DFT results

Formula  Space group  Case  Theory  Remark  Result
(110) AgAt surface  F$\bar{4}$3m  14.1-Å-thick slab  HLE17  doubtful: the cells may differ in a second way, such as a distortion that only some of them made, so their differences needn't come from the stated change  conduction band minimum below the vacuum level 5.48 eV
SnPt4S10  C2/m  neutral S vacancy (site 1 of 5), 30-atom cell  optB88-vdW  -  calculated widest gap in the density of states around E$_{F}$ 0.288 eV; calculated gap between the highest occupied and lowest unoccupied levels 0.288 eV
Mg5Rh4Pt  P4/mmm  Zn substituting for Pt, 1 in 4  r2SCAN  -  density of states within about 0.4 eV of the Fermi energy 0.472 states/eV per atom
Zr$_{3}$Pd$_{2}$Zn$_{7}$  C2/m  neutral vacant palladium site, relative to the pure elements, supercell of 36 atoms  HSE06  doubtful: it includes the strain energy of another functional's geometry  energy of formation 1.93 eV
Fe$_{3}$Pt  Pm$\bar{3}$n  -  r2SCAN  -  lattice parameter a 4.729 angstrom
SmCuSb$_{2}$  P4/nmm  -  r2SCAN  -  calculated band gap E$_{g}$ 0.00 eV
TaCo$_{4}$Ag  F$\bar{4}$3m  copper on the silver site, 1 out of 4  PBEsol+DMFT  -  highest long-lived on-site d-electron moment in the paramagnetic (PM) phase 0.445 Bohr magnetons; largest instantaneous d-shell moment m$_{inst}$ 1.494 Bohr magnetons
Li$_{5}$CuO$_{4}$  C2/m  -  r2SCAN  -  lattice parameter a 4.612 angstrom; unit-cell parameter b 9.124 angstrom; cell length c 4.604 angstrom
MgAg$_{2}$SiSe$_{4}$  I$\bar{4}$2m  -  HSE06  -  lattice parameter a 5.765 angstrom; cell length c 12.17 angstrom
MgZn$_{2}$Al$_{3}$Sb$_{3}$Te$_{3}$  Cm  -  PBEsol  -  total (electronic + ionic) dielectric constant 11.9
Lu3Sc3Se4S4  P-1  -  MS1  -  density of states within about 0.4 eV of the Fermi energy 0.275 states/eV per atom
KLiTlSb  R3m  -  PBEsol  -  compression modulus 18 GPa